DFT results

With PBEsol+DMFT, we obtain for a zinc-on-aluminum substitution (site 2 of 4) in Al4Ni3Co2Ti (space group P4mm) (25% Zn doping) a largest persistent d-electron local moment in the paramagnet of 0.235 Bohr magnetons and a maximum instantaneous local moment of a d shell of 1.609 Bohr magnetons.
Calculations on the (100) facet of AlFeMn (space group P4/nmm) (d_slab = 11.2 Å) with PBEsol+DMFT yield a largest persistent d-electron local moment in the paramagnet of 3.370 Bohr magnetons and a maximum instantaneous local moment of a d shell of 3.552 Bohr magnetons.
With PBEsol+DMFT, we obtain for the (001) facet of TiSc4Sb5 (space group I4/mmm) (d_slab = 14.4 Å) a largest persistent d-electron local moment in the paramagnet of 0.371 Bohr magnetons, a maximum instantaneous local moment of a d shell of 1.651 Bohr magnetons and an effective mass enhancement of 1.233.
Calculations on NiAgTe2 (space group R-3m) with PBEsol+DMFT yield a largest persistent d-electron local moment in the paramagnet of 0.157 Bohr magnetons and a maximum instantaneous local moment of a d shell of 1.015 Bohr magnetons.